Calculated properties

| Formula | Space group | Method | Result |
|---|---|---|---|
| lithium calcium fluoride LiCa₃F₆ | R-3m | rev-vdW-DF2 | net spin moment 0.00 μB/atom |
| BrCl3 | P21 | the Bethe-Salpeter equation (on r2SCAN's bands) | lowest singlet exciton binding energy from the Bethe–Salpeter equation 1.281 eV; splitting between the lowest singlet and the lowest bright exciton 466 meV; total oscillator strength of the lowest bright exciton 0.29 per nm³; lowest bright exciton oscillator strength for optimally polarised light 0.9 per nm³; E(S1) − E(T1) 585.0 meV |
| Ru₃Zr₃SiP₂ | P-62m | DFT (PBEsol) | net spin moment 0.00 μB/atom |
| CsLuInF7 | P4mm | DFT (r2SCAN) | D_calc 4.69 g/cc; energy relative to the most stable decomposition products 66 meV/atom; energy of cohesion 4.82 eV/atom |